r2SCAN+rVV10 gives Li2S2O6·2H2O [#62] a closest H–O contact distance of 0.97 angstrom, a closest S–O contact distance of 1.45 angstrom and a closest Li–O contact distance of 2.04 angstrom.
DFT (r2SCAN) predicts that CaY2In3 [#123] has a C_abs/V of a small sphere in water (400–700 nm) of 15 μm²/μm³ and a C_abs/V of a small sphere in water (700–1350 nm) of 4.6 μm²/μm³.
r2SCAN shifted to the HSE06 gap predicts that Sr3CdO4 [#65] has a long-wavelength limit of the optical refractive index n∞ of 1.93, a high-frequency dielectric constant of 3.73, an index of refraction at 589 nm of 1.98, a long-wavelength refractive-index anisotropy of 0.014, a 589 nm birefringence of 0.016 and an Abbe number Vd of 26.
r2SCAN+rVV10 gives the 155Gd Mössbauer parameters of Gd2SnI2 [#164] a Gd isomer shift relative to the SmPd3 source of 0.56 mm/s, a gadolinium nuclear quadrupole coupling e²Qq of 0.25 mm/s, a principal EFG component Vzz at the Gd site of 0.56 ×10²¹ V/m² and a quadrupole asymmetry parameter for gadolinium of 0.00.
r2SCAN shifted to the HSE06 gap predicts that BaPr2PdO5 [P4/mbm] (remark: 4f levels left out) has a photon energy at which the direct absorption coefficient reaches 1 μm⁻¹ of 4.21 eV, a theoretical absorption onset energy minus bandgap of 0.09 eV, a photon energy at which the direct absorption coefficient reaches 10 μm⁻¹ of 4.41 eV, a coefficient of direct absorption for 589 nm light of 0.00 per μm and a photovoltaic efficiency limit of a 0.5 μm film from direct optical transitions of 0.0 %.
DFT (r2SCAN) gives CaLaMg [#129] a shear modulus of 17.0 GPa, a Young's modulus E of 41.5 GPa, a Poisson's ratio ν of 0.22, a crystal density of 3.27 g/cm³, a bulk modulus (K) of 24.8 GPa and a universal anisotropy index (5G_V/GR + KV/KR − 6) of 1.6.
DFT (r2SCAN) predicts that Pr2(HPO3)3·H2O [P21/c] has an elastic stiffness C44 of 30.9 GPa, an elastic stiffness C55 of 31.3 GPa, an elastic stiffness C66 of 23.8 GPa, an elastic stiffness C15 of 5.9 GPa, an elastic stiffness C25 of -6.1 GPa and an elastic stiffness C35 of -0.8 GPa.
r2SCAN+U shifted to the HSE06 gap gives Fe4OF6 [#2] a n (λ = 589 nm, E at 40° to c) of 1.67, a real part of the refractive index at 589 nm with the electric field 38° off the a axis of 1.68 and a real part of the refractive index at 589 nm with the electric field 52° off the a axis of 1.69.